Simulation summary

We ran r²SCAN+U on NiFeF6 (P21/c) and found that its volume is 11.5 Å³/atom.
We ran r²SCAN+rVV10 on NdAuBi2 (P4/nmm) and found that its energy given off on taking up N2 is 1.02 eV per molecule.